{"compound": "S2 Sb2 Te1", "system": "ultrathin sheet, bilayer, 0° twist, S atop Te", "method": "HSE12s", "E_vac − E_VBM [eV]": 6.15}
{"compound": "ordered PtPdNiAl0.5Ga0.5", "space_group": "Pmmm", "system": "superlattice with 2/2 periodicity", "method": "DFT-PBEsol", "total magnetic moment per atom [Bohr magnetons per atom]": 0.13}
{"compound": "CdI2-type hafnium disulfide", "method": "PET-MAD-S 1.6+D3(BJ) (machine-learned potential)", "volume per atom [Å^3/atom]": 22.4}
{"compound": "ordered Ba0.5Sr0.5InSnH", "space_group": "Pc", "system": "superlattice with 2/2 periodicity", "method": "DFT-HSE06", "volumetric mass density [g/cm^3]": 5.589, "average nearest-neighbor distance [Å]": 2.350, "unit cell dimension a [Å]": 5.347, "cell length b [Å]": 9.429, "lattice constant c [Å]": 8.179, "angle β between the conventional lattice vectors a and c [deg]": 90.01}